Computed values

| formula | space group | case | theory | remark | result |
|---|---|---|---|---|---|
| Sr₂CuO₄ | I4/mmm, No. 139 | Zn_Cu, on 1 of 5 sublattice sites | LDA | - | ΔE_sub -0.56 eV |
| SrAlSnH | P3m1 | (11-20) surface, 8.9 Å film | PBEsol | - | conduction band minimum below the vacuum level 3.63 eV |
| SnC | I4̄m2, No. 119 | Bi_Sn, -1.5% (001) epitaxial strain, dopant fraction 1/16 | RPBE+D3 | doubtful: the moment doesn't fit the electron count, so bands are partly filled on this k-mesh | M_tot per cell 0.777 μB; highest spin moment of any atom 0.078 μB |
| Ce | Fm3̄m, No. 225 | neutral Cᵢ, 27 atoms per supercell, pure elements as reference | PET-OMat-S (machine-learned potential) | - | defect formation energy 0.00 eV |
| theta-TaN | P-6m2 | (11-20) surface, 5.9 Å film | SevenNet-l3i5 (machine-learned potential) | - | γ_surf 2.71 J m⁻² |
| cristobalite-type GeO₂ | P4₁2₁2, No. 92 | (001) slab, 9.0 Å thick film | PBE+D3 | - | ionization potential 7.93 eV |
| Mg3Zn2Cd3S8 | Pm | - | HSE06 | - | calculated band gap Eg 3.18 eV |
| Mg3ZnCl8 | P1 | - | r²SCAN | - | mixing energy relative to ZnCl₂ and MgCl₂ in the Pna21 structure 0.759 meV atom⁻¹ |
| MoPt2-type VNi₂ | - | (010) slab, 3.5 Å thick film | PW91 | - | calculated band gap Eg 0.00 eV |
| Cu2InGaW4O16 | C2 | - | r²SCAN | - | ρ 8.025 g cm⁻³; mean nearest-neighbor separation 1.890 Å; lattice parameter a 9.425 Å; unit cell dimension b 11.54 Å; lattice parameter c 4.957 Å; angle between the a and c axes of the conventional cell 91.11 degrees |
| NbSe₂ | P6₃/mmc, No. 194 | two-dimensional crystal, 4 layers thick | optB88-vdW | - | DOS within ~0.2 eV of EF 0.948 states/eV per atom |
| monoclinic AlNbO₄ | C2/m, No. 12 | (001) slab, 12.4 Å thick film | SevenNet-l3i5 (machine-learned potential) | - | γ_surf 0.68 J m⁻² |
| ordered CdSe₀.₅Te₀.₅ | P3m1, No. 156 | - | bond-order (force field) | - | volume per atom 30.7 Å³ per atom |
| AgPdAl₂ | Fm3̄m, No. 225 | (110) slab, 8.9 Å thick film | r²SCAN | - | DOS within ~0.2 eV of EF 0.280 states/eV per atom |
| Cu3Au-type ScIr₃ | - | (111) slab, 4.5 Å thick film | r²SCAN | - | workfunction 4.35 eV |
| ordered Cd₀.₅Zn₀.₅Se | P3m1, No. 156 | (112̄0) slab, 8.3 Å thick film | LDA | - | conduction band minimum below the vacuum level 4.36 eV |